## bare W(110), surface W atom (bonded to 10 W, and to Cl of the adsorbate; level with the adsorbate-free surface's top heavy atom; one of 6 alike) beside the adsorbed product of the step TiCl3* → TiCl2* + Cl* (earlier: TiCl4 dissociates at its bond to Cl), coverage 0.88 per nm²
r2SCAN on r2SCAN+rVV10 geometries results
remark: the product may have lower forms
ground-state partial charge on W from Bader analysis: 0.14 e
W Bader charge (core-hole state, incl. hole charge): -0.42 e
range of initial-state W 4f7/2 core-level shifts among like atoms (max − min): 0.08 eV